Computed values

Compound; System; Method; Remark; Result
the reaction Ru(hfac)2(CO)2* → Ru(hfac)(CO)2* + hfac* on Ru(0001); hfac: hexafluoroacetylacetonate; harmonic transition-state theory on RPBE//rev-vdW-DF2; the saddle is mainly another motion than the bond's breaking; "log10 of the backward rate constant in s⁻¹ (300 °C, per site at unit coverages) -0.8; log10 of the reaction probability per collision from the gas (300 °C) -16.6"
reaction Ir(MeCp)* → Ir(cyclo[C(CH2)CHCHCHCH])* + H* on Ir(100); -; harmonic transition-state theory on r2SCAN+rVV10//rev-vdW-DF2; "the same calculation in rev-vdW-DF2 missed its lab check on barriers; an adsorbate's ring lies on the surface, and has nearly left its metal; the barrier may be too low, as DFT didn't follow the whole path"; log10 of the backward rate constant in s⁻¹ (300 °C, per site at unit coverages) 1.8
conversion of adsorbed Si2H6 to adsorbed SiH3SiH2 plus adsorbed hydrogen on Rh(211) covered beforehand by 1.7 hfac per nm²; 1.78 nm² cell, hfac: hexafluoroacetylacetonate; harmonic transition-state theory on r2SCAN+rVV10//rev-vdW-DF2; "the same calculation in rev-vdW-DF2 missed its lab check on clean surfaces' barriers; the layer rearranges into a higher form than its reference, and a lower one may exist; an adsorbate has partly split; an adsorbed state may be short-lived; the layer has a lower arrangement that the search missed; the search may have missed a lower arrangement of the layer; the saddle is mainly another motion than the bond's breaking; the slab's lower magnetic state isn't used"; log10 of the backward rate constant in s⁻¹ (300 °C, per site at unit coverages) -19.6